First-principles data

With HSE06 on r²SCAN+rVV10 geometries, we obtain for 2H-WS₂ (P63/mmc) substitutionally doped with vanadium to 7.7×10²⁰ cm⁻³ (4.17% of the tungsten sites) (layered bulk, neutral dopants in a periodic supercell, undoped r2SCAN+rVV10 lattice parameters, without SOC) (remark: not checked against measurements) a mean energy of the V d level in the conduction band (above the valence band edge) of 2.17 eV, a bottom of the V d level in the conduction band (above the valence band edge) of 2.09 eV, a top of the V d level in the conduction band (above the valence band edge) of 2.25 eV, a filling of the V d level in the conduction band of 0.0 % and a share on V of the V d level in the conduction band of 26 %.